| compound | system | method | remark | magnetic moment of the Co solute [μB] |
|---|---|---|---|---|
| Co_Ni at the Σ5(210)[001] STGB in NiAl (CsCl structure) | GB solute coverage = 2.73 atoms nm⁻² | r2SCAN meta-GGA | the solute's site lies off the boundary plane; the functionals differ on the solute's moment | 1.06 |